Computed values

| compound | symmetry | case | method | remark | result |
|---|---|---|---|---|---|
| CuMgCa | No. 129 | - | HSE06 | - | mean density of states in a window of roughly ±0.2 eV centred on E_F 0.496 states/eV per atom |
| PdZr6Se2 | No. 189 | (10-10)-oriented surface, 19.3 Å thick | GGA-PBEsol | - | mean density of states in a window of roughly ±0.2 eV centred on E_F 0.876 states/eV per atom |
| AlGa3Co4 | No. 123 | (1 1 0)-oriented surface, 10.0 Å thick | GGA-PBEsol | - | mean density of states in a window of roughly ±0.2 eV centred on E_F 0.630 states/eV per atom |
| ZnPd2V | No. 123 | (1 1 0)-oriented surface, 7.7 Å thick | r2SCAN+D3(BJ) | - | mean density of states in a window of roughly ±0.2 eV centred on E_F 0.616 states/eV per atom; electron spin polarization in an energy window around E_F 27.68 %; maximum atom-resolved spin moment 2.302 μB |
| Mg4PdAl | - | (100) film, about 10 Å thick, with Cd for the outermost Mg | r²SCAN | - | mean density of states in a window of roughly ±0.2 eV centred on E_F 0.391 states/eV per atom |
| Rh2Cr | No. 189 | (10-10)-oriented surface, 12.2 Å thick | r²SCAN | doubtful | mean density of states in a window of roughly ±0.2 eV centred on E_F 1.040 states/eV per atom; electron spin polarization in an energy window around E_F 50.14 %; maximum atom-resolved spin moment 3.450 μB |
| BiPd2Ca2 | No. 15 | (0 1 0)-oriented surface, 11.3 Å thick | vdW-DF | - | mean density of states in a window of roughly ±0.2 eV centred on E_F 0.411 states/eV per atom |
| Ca2RuRhO6 | C2/m | (110) surface, 11.9 Å film | GGA-PBEsol | - | mean density of states in a window of roughly ±0.2 eV centred on E_F 0.619 states/eV per atom; electron spin polarization in an energy window around E_F -9.94 %; maximum atom-resolved spin moment 0.453 μB |
| Hf6N5 | No. 12 | (1 1 0)-oriented surface, 13.7 Å thick | r2SCAN+rVV10 | - | mean density of states in a window of roughly ±0.2 eV centred on E_F 0.393 states/eV per atom |
| CrMoTa2N4 | No. 187 | (11-20)-oriented surface, 7.1 Å thick | r²SCAN | - | mean density of states in a window of roughly ±0.2 eV centred on E_F 0.595 states/eV per atom |
| Sn2PdPt3La2 | No. 156 | (11-20)-oriented surface, 6.9 Å thick | HSE06 | - | mean density of states in a window of roughly ±0.2 eV centred on E_F 0.436 states/eV per atom |
| Al2Cu3Au | No. 141 | (0 0 1)-oriented surface, 23.0 Å thick | HSE12s | doubtful | mean density of states in a window of roughly ±0.2 eV centred on E_F 0.212 states/eV per atom |
| Zr2TiTe6 | C2/m | - | rMS-RPBEl | - | mean density of states in a window of roughly ±0.2 eV centred on E_F 0.316 states/eV per atom |
| AgMgF4 | No. 14 | (0 0 1)-oriented surface, 8.1 Å thick | r2SCAN+SOC | - | mean density of states in a window of roughly ±0.2 eV centred on E_F 0.730 states/eV per atom |
| PtIr2Sc4 | No. 166 | (10-11)-oriented surface, 7.7 Å thick | r²SCAN | - | mean density of states in a window of roughly ±0.2 eV centred on E_F 0.720 states/eV per atom |
| TiCeGe | No. 139 | (1 0 0)-oriented surface, 4.0 Å thick | GGA-PBEsol | - | mean density of states in a window of roughly ±0.2 eV centred on E_F 3.541 states/eV per atom; electron spin polarization in an energy window around E_F 61.14 %; maximum atom-resolved spin moment 0.936 μB |
| GaCu2AgSc4 | No. 166 | - | N12 | - | mean density of states in a window of roughly ±0.2 eV centred on E_F 0.882 states/eV per atom |
| FeOsBaO6 | No. 149 | - | r²SCAN | - | mean density of states in a window of roughly ±0.2 eV centred on E_F 0.335 states/eV per atom; electron spin polarization in an energy window around E_F -99.30 % |
| CuAuPd4 | - | slab model of the (110) surface, film thickness ~12 Å | HSE06 | - | mean density of states in a window of roughly ±0.2 eV centred on E_F 0.566 states/eV per atom |
| Ti8Si | I4/mmm | (100) surface, 12.9 Å film | GGA-PBEsol | - | mean density of states in a window of roughly ±0.2 eV centred on E_F 1.279 states/eV per atom |
| PtSrAs | No. 109 | (1 0 0)-oriented surface, 12.8 Å thick | r²SCAN | doubtful | mean density of states in a window of roughly ±0.2 eV centred on E_F 0.412 states/eV per atom |
| Ir3Ru | No. 123 | (1 1 0)-oriented surface, 7.6 Å thick | LDA | - | mean density of states in a window of roughly ±0.2 eV centred on E_F 1.461 states/eV per atom |
| Mo2Nb | No. 139 | (1 1 0)-oriented surface, 9.0 Å thick | BLYP | doubtful | mean density of states in a window of roughly ±0.2 eV centred on E_F 0.846 states/eV per atom |
| 4H hexagonal Ag | - | (10-11)-oriented surface, 9.0 Å thick | MS-PBEl | - | mean density of states in a window of roughly ±0.2 eV centred on E_F 0.303 states/eV per atom |